Calculated properties

ScVTe4 [P-6m2]
functional: PBE+D3(BJ)
density: 6.462 g/cm^3
mean nearest-neighbour (NN) spacing: 2.799 Å
a-axis length: 3.599 Å
c-axis length: 13.89 Å
mean distance between the scandium site and the 6 closest atoms: 2.897 Å